When the reaction O-H* + Al2Cl6 → O-Al2Cl5* + HCl (first ligand exchange) on hydroxylated α-Al2O3(0001), with 15.3 bridging OH per nm² (1.37 nm² cell) is calculated with HSE06-D3(BJ)//r2SCAN+rVV10 (remark: r2SCAN+rVV10 missed its lab check on barriers; a barrierless path may exist; a higher saddle may lie on the way; other bonds change too; the path ends above the lowest product, and the step's own rise may be far lower), the overall barrier for reaction and desorption, taken as the largest uphill energy difference from any earlier to any later state is 1.28 eV.

When the reaction N-H* + N-Si(SiCl3)Cl2* → (N)2Si(SiCl3)Cl* + HCl (later ligand exchange; following N-H* + Si2Cl6 → N-Si(SiCl3)Cl2* + HCl; the grafted Si is bonded to one NH of the surface; SiCl3 = trichlorosilyl) on β-Si3N4(0001) surface with 6.0 NH2/nm² and 6.0 NH/nm² (surface cell area 1.50 nm²) is calculated with HSE06-D3(BJ)//r2SCAN+rVV10 (remark: r2SCAN+rVV10 missed its lab check on barriers; may be largely strain; other bonds change too; the path ends above the lowest product, and the step's own rise may be far lower; the saddle may be that of another motion), the energetic span of the reaction path, desorption included (largest rise from any state to a later one) is 1.88 eV.